| formula | space group | measured | theory | superconducting temperature by isotropic Eliashberg theory [K] |
|---|---|---|---|---|
| OTaTi<sub>2</sub> | R-3m | - | isotropic Eliashberg theory in PBEsol | 1.2 |
| Ti2InC | P63/mmc | superconducting temperature = 3.1 K | isotropic Eliashberg theory in PBEsol | 0.0 |
| H<sub>3</sub>IrMg<sub>2</sub> | P4/mmm | - | isotropic Eliashberg theory in r2SCAN | 0.0 |
| Ra3SrBi2 | Immm | - | isotropic Eliashberg theory in PBEsol | 0.3 |
| AlGaLa | P-6m2 | - | isotropic Eliashberg theory in PBEsol | 1.0 |
| La3Lu | I4/mmm | - | isotropic Eliashberg theory in PBEsol | 7.8 |
| B<sub>2</sub>Li<sub>7</sub> | P-3m1 | - | isotropic Eliashberg theory in PBEsol | 0.4 |
| NaSn<sub>2</sub> | P6/mmm | - | isotropic Eliashberg theory in PBEsol | 2.3 |
| CaIrSi2 | Cmcm | - | isotropic Eliashberg theory in PBEsol | 2.8 |
| PdCuH | P4/mmm | - | isotropic Eliashberg theory in PBEsol | 0.0 |
| Ti<sub>2</sub>W | P-3m1 | - | isotropic Eliashberg theory in PBEsol | 12.2 |
| AgLaSi | P-6m2 | - | isotropic Eliashberg theory in PBEsol | 0.9 |
| AuCu3-type In<sub>3</sub>Yb | - | - | isotropic Eliashberg theory in PBEsol | 0.0 |
| C<sub>3</sub>LaNTh<sub>3</sub> | Pm-3m | - | isotropic Eliashberg theory in PBEsol | 2.7 |
| GeLaSi | I-4m2 | - | isotropic Eliashberg theory in PBEsol | 4.2 |
| cubic BaNbO<sub>3</sub> | - | - | isotropic Eliashberg theory in PBEsol | 0.0 |
| cuprostibite (Cu<sub>2</sub>Sb) | - | superconducting temperature = 0.085 K | isotropic Eliashberg theory in PBEsol | 0.0 |
| MoPd<sub>4</sub>Pt<sub>4</sub> | I4/mmm | - | isotropic Eliashberg theory in PBEsol | 0.0 |
| ScRhBi | F-43m | - | isotropic Eliashberg theory in PBEsol | 0.5 |
| In<sub>2</sub>PtRuSn<sub>2</sub> | R-3m | - | isotropic Eliashberg theory in PBEsol | 2.1 |
| Ir<sub>2</sub>MgSc | Fm-3m | - | isotropic Eliashberg theory in PBEsol | 0.0 |
| AuPbBi | F-43m | - | isotropic Eliashberg theory in PBEsol | 0.3 |
| BiPbZr<sub>6</sub> | Pm-3 | - | isotropic Eliashberg theory in PBEsol | 10.6 |
| Zr2Al3 | Fdd2 | - | isotropic Eliashberg theory in PBEsol | 0.0 |
| θ-CuAl2 | I4/mcm | superconducting temperature = 1 K | isotropic Eliashberg theory in PBEsol | 0.2 |
| BrLa<sub>2</sub>N | P6<sub>3</sub>/mmc | - | isotropic Eliashberg theory in PBEsol | 0.0 |
| PbTeTh | I4/mmm | - | isotropic Eliashberg theory in PBEsol | 0.0 |
| PSi | Fm-3m | - | isotropic Eliashberg theory in PBEsol | 4.1 |
| NOTi<sub>2</sub> | R-3m | - | isotropic Eliashberg theory in PBEsol | 3.3 |
| B1 CTa | - | superconducting temperature = 10.3 K | isotropic Eliashberg theory in PBEsol | 7.5 |
| La<sub>3</sub>PdPt<sub>2</sub>Sn<sub>3</sub> | P-62m | - | isotropic Eliashberg theory in PBEsol | 0.0 |
| BiLa<sub>3</sub>N | Pm-3m | - | isotropic Eliashberg theory in PBEsol | 4.2 |